Relaxed structures from a DFT study of Ru substituting for W at the coincidence interface of tetragonal WSi2(110) with Ti-terminated TiN(111)

They can include metastable forms and reference structures, such as a clean host or a free molecule. Learned potentials proposed many of the starting structures, and made any amorphous part.

A slab (N27RuSi48Ti36W23, net moment 2.5 μB), relaxed in r2SCAN with the first 30 atoms held:
135
Lattice="9.0291 0 0 4.4596 7.8509 0 0 0 33.88" pbc="T T F"
N 1.391 0.818 12.52
N 4.408 0.818 12.522
N 7.414 0.821 12.527
N 2.881 3.44 12.522
N 5.901 3.442 12.517
N 8.901 3.417 12.461
N 4.369 6.053 12.527
N 7.361 6.063 12.461
N 10.404 6.063 12.454
Ti 8.886 5.18 13.422
Ti 10.402 2.576 13.632
Ti 7.371 7.783 13.632
Ti 4.413 2.576 13.725
Ti 7.414 2.59 13.675
Ti 5.907 5.179 13.675
Ti 11.871 5.183 13.668
Ti 10.363 7.774 13.668
Ti 13.374 7.792 13.751
Si 8.937 2.497 15.885
Si 11.16 3.834 15.91
Si 6.61 3.855 15.916
Si 6.579 6.549 15.885
Si 11.193 6.523 15.89
Si 8.839 7.822 15.91
W 6.65 1.259 16.034
W 4.373 5.172 16.034
W 8.887 5.18 15.976
W 2.151 1.26 16.056
Si 4.372 2.553 16.194
Si 13.402 7.808 16.215
Ru 4.43 0.855 4.726
Ti 3.006 0.008 6.461
Ti 5.835 0.009 6.464
Ti 4.404 2.469 6.469
Ti 7.402 2.563 6.49
Ti 10.425 2.565 6.495
Ti 5.891 5.179 6.499
Ti 8.896 5.185 6.5
Ti 11.903 5.179 6.499
Ti 13.392 7.81 6.495
N 2.897 1.698 7.642
N 5.914 1.698 7.646
N 8.919 1.697 7.597
N 4.386 4.331 7.593
N 7.398 4.308 7.596
N 10.403 4.308 7.596
N 5.856 6.922 7.585
N 8.884 6.926 7.635
N 11.912 6.921 7.588
Ti 1.389 0.809 8.81
Ti 7.433 0.811 8.816
Ti 8.905 3.436 8.799
Ti 2.89 3.455 8.814
Ti 5.893 3.456 8.815
Ti 4.374 6.056 8.821
Ti 7.364 6.054 8.794
Ti 10.411 6.053 8.796
Ti 4.409 0.82 8.873
N 8.892 5.185 10.038
N 4.399 2.574 10.089
N 7.403 2.554 10.059
N 10.419 2.554 10.059
N 5.873 5.187 10.062
N 11.913 5.187 10.062
N 7.354 7.804 10.068
N 10.396 7.805 10.069
N 13.388 7.8 10.07
Ti 2.903 1.7 11.334
Ti 5.902 1.696 11.348
Ti 8.918 1.698 11.31
Ti 4.381 4.301 11.343
Ti 7.374 4.298 11.268
Ti 10.42 4.303 11.269
Ti 5.877 6.93 11.305
Ti 8.883 6.942 11.267
Ti 11.877 6.924 11.308
Si 5.533 0.597 18.247
Si 7.779 1.912 18.246
Si 3.245 4.527 18.247
Si 7.77 4.53 18.204
Si 5.498 5.831 18.246
Si 10.004 5.83 18.205
Si 1.036 0.61 18.314
Si 3.251 1.9 18.303
W 5.529 3.225 18.28
W 10.026 3.219 18.25
W 7.745 7.139 18.25
W 12.243 7.133 18.28
W 6.659 1.247 20.527
W 2.143 1.255 20.547
Si 4.403 2.57 20.547
Si 8.909 2.573 20.523
Si 6.636 3.87 20.542
Si 11.14 3.87 20.52
W 4.367 5.185 20.527
W 8.885 5.179 20.528
Si 6.632 6.487 20.523
Si 11.133 6.487 20.543
Si 8.861 7.786 20.52
Si 13.371 7.789 20.546
Si 1.026 0.604 22.807
Si 5.533 0.608 22.796
Si 3.273 1.912 22.833
Si 7.771 1.911 22.797
W 5.515 3.217 22.778
W 10.028 3.215 22.794
Si 3.256 4.521 22.796
Si 7.759 4.523 22.823
Si 5.494 5.823 22.797
Si 9.996 5.825 22.799
W 7.743 7.142 22.794
W 12.256 7.141 22.816
W 6.65 1.263 25.046
W 4.377 5.168 25.046
W 2.162 1.265 25.066
Si 8.913 2.565 25.073
Si 11.143 3.867 25.073
W 8.865 5.166 25.064
Si 6.626 6.493 25.072
Si 11.136 6.489 25.096
Si 8.86 7.789 25.073
Si 13.378 7.793 25.097
Si 4.436 2.589 25.157
Si 6.593 3.844 25.155
W 10.028 3.216 27.213
W 7.743 7.141 27.213
W 12.257 7.141 27.219
Si 5.575 0.576 27.305
Si 7.778 1.859 27.305
Si 3.248 4.573 27.305
Si 5.452 5.856 27.305
Si 1.063 0.626 27.4
Si 3.232 1.887 27.362
Si 7.796 4.544 27.362
Si 9.964 5.806 27.4
